Computed values

## CaN2Sb2Sr (Pm)
GAM results
mean atomic volume: 24 Å³ per atom